Simulation summary

| Crystal | Space group | Functional | Mean atomic volume [A^3/atom] |
|---|---|---|---|
| Ga1 Ge1 Se1 | P3̄m1 | r2SCAN+D4 | 24.1 |
| K3Na2AlGe2S8 | P1 | DFT-r2SCAN | 26.0 |